Zr2Mo3Co (space group P63/mmc); r²SCAN; theoretical density: 8.51 g cm⁻³; formation energy ΔE_cp relative to the most competing phases: 78 meV/atom; cohesive energy: 5.58 eV/atom; density of states at the Fermi level: 0.81 per eV per atom
MgNiSiO4 (space group Pnma); r²SCAN+U; shear modulus of elasticity: 85 GPa; modulus of elasticity in tension: 214 GPa
LuFeAl (space group Amm2); r²SCAN; shear modulus of elasticity: 66 GPa; modulus of elasticity in tension: 161 GPa
Cs2HfO3 (space group Cmcm); the study of doping limits (r²SCAN, against HSE06's band edges); n-type Fermi-level limit below E_C: 0.86 eV
CuAuS (space group Cmcm); r²SCAN; calculated band-gap energy: 0.89 eV
InAlTe3 (space group Cc); an optimally tuned hybrid (PBE-based); tuned short-range Hartree–Fock exchange fraction: 33.5 %; position variance ⟨r²⟩ − ⟨r⟩² of the tuning Wannier function: 3.07 Å²
CaPbO3 (space group Pnma); the study of doping limits (r²SCAN, against HSE06's band edges); n-type Fermi-level limit below E_C: -0.65 eV
Ni3V2O8 (space group Cmce), (130) surface; r²SCAN; surface energy σ: 1.14 J m-2
Cr5Si3(100) (space group I4/mcm), no spin; r²SCAN; work function: 4.26 eV
AgCuZnGeTe4 (space group I-4), neutral vacancy on the silver sublattice (VAg), Ag-rich; r²SCAN+rVV10; E_f: 0.28 eV
Tl24CaZn7Cl40(112) (space group I-4m2); r²SCAN; surface energy σ: 0.15 J m-2
monoclinic Sr2ZnWO6; G0W0 with spin-orbit coupling; calculated band-gap energy: 4.95 eV
Ho3TlC (space group Pm-3m); r²SCAN+rVV10; bulk elastic modulus: 90 GPa
CaH (space group P4/nmm); r²SCAN+rVV10; elongation ratio of the Wulff shape: 1; flatness of the equilibrium crystal shape: 1.01; weighted surface energy γ̄ (Wulff shape): 0.56 J m-2; formation energy E_f of 5 nm NPs: -0.396 eV/atom
Sc3InN2 (space group P63/mmc); r²SCAN; minimum anti-site pair energy: 4.06 eV
LaNiSn (space group Pnma); PBEsol; formation enthalpy: -0.65 eV/atom
PbMn7O12 (space group Im-3); r²SCAN; formation enthalpy: -1.99 eV/atom
kesterite Ag2ZnGeS4 (space group I-4); HSE06; hole Fermi surface complexity factor (HSE06): 1.6; HSE06 hole effective mass along the lightest direction: 0.93 m_e; HSE06-calculated hole mass m_h along the highest-mass direction: 1.22 m_e; minimum vertical separation between the two highest valence bands near the VBM (HSE06): 0.15 eV; assured hole Fermi surface complexity factor (HSE06): 1.5; assured hole DOS mass m_dh calculated with the HSE06 hybrid functional: 1.34 m_e
Cd4Te3Se (space group Pmm2), neutral vacancy on the tellurium sublattice (VTe); r²SCAN+rVV10; total magnetic moment change ΔM upon vacancy formation: 0.00 Bohr magnetons
Sr5Al3F19(121) (space group I4/m); r²SCAN; surface energy σ: 0.68 J m-2
MoPt2(110) (space group Immm); RPBE; E_ads(H) from RPBE: -0.36 eV
Co3AlSi5 (space group Imm2); r²SCAN; net magnetization: 0.00 μ_B/atom
BiSnSe2Br (space group Pnma); r²SCAN+rVV10; bulk elastic modulus: 24 GPa
HgInAsSe (space group R3m), (11-20) surface; r²SCAN+rVV10; surface energy σ: 0.48 J m-2
ZrCoZn(130) (space group Cmcm); r²SCAN; H adsorption energy (r2SCAN): -1.08 eV
Cd3Te2Se (space group Cc); r²SCAN+rVV10; theoretical density: 5.74 g cm⁻³; formation energy ΔE_cp relative to the most competing phases: 7 meV/atom; cohesive energy: 2.53 eV/atom
Li2Pd2H (space group P4/mmm); r²SCAN; elongation ratio of the Wulff shape: 1; flatness of the equilibrium crystal shape: 1.06; weighted surface energy γ̄ (Wulff shape): 0.92 J m-2; formation energy E_f of 5 nm NPs: -0.303 eV/atom; sphericity of the Wulff shape: 0.92; relative area of the {001} form in the equilibrium morphology: 7.7 %
La2Rh2Au (space group Cmmm); r²SCAN; O adsorption energy (r2SCAN): -1.265 eV; OOH adsorption energy (r2SCAN): 2.06 eV; atomic oxygen adsorption energy minus OOH adsorption energy from the r²SCAN meta-GGA: -3.32 eV
BeZnSi2As4 (space group I-4); r²SCAN (remark: no self-trapped carrier was found); self-trapped hole (STH) binding energy: 0.00 eV
Hf20Ag3BeSn12 (space group P-31m); r²SCAN; net magnetization: 0.00 μ_B/atom
SrCuF4 (space group I4/mcm), bands: r2scan; r²SCAN; bandwidth W of the frontier d manifold: 0.33 eV; magnitude of the largest tight-binding hopping matrix element of the frontier d bands: 0.027 eV; frontier d-level spread: 0.00 eV
HoTaN2 (space group Pnma); r²SCAN (remark: +1.06 eV and +0.46 eV on other faces); E_ads(H) − E_ads(N) (r2SCAN): 0.625 eV